DFT results

According to r²SCAN, cubic Mg2RhPd in #225 has an average QTAIM atomic volume of Mg of 5.3 Å3, an average QTAIM atomic volume of Rh of 25.4 Å3 and an average QTAIM atomic volume of Pd of 24.4 Å3. At the r²SCAN+rVV10 level, InBi in Immm shows an average QTAIM atomic volume of In of 25.5 Å3 and an average QTAIM atomic volume of Bi of 33.1 Å3. According to r²SCAN, orthorhombic Y6Ru2Al in #71 has an average QTAIM atomic volume of Y of 20.6 Å3, an average QTAIM atomic volume of Ru of 33.4 Å3 and an average QTAIM atomic volume of Al of 39.7 Å3. At the r²SCAN+U level, tetragonal MgFeTiO4 in #76 shows an average QTAIM atomic volume of Mg of 4.5 Å3, an average QTAIM atomic volume of Fe of 9.1 Å3, an average QTAIM atomic volume of Ti of 8.2 Å3 and an average QTAIM atomic volume of O of 13.5 Å3.